| Formula | Space group | Functional | Wavenumber of the lowest optical phonon at the Γ point [cm-1] | Highest phonon frequency at Γ with the non-analytical term correction [cm-1] |
|---|---|---|---|---|
| Pb3C2O6F2 | C2 | r²SCAN+rVV10 | 41 | 1512 |
| H2IBrO2 | P1 | r²SCAN+D4 | 59 | 3628 |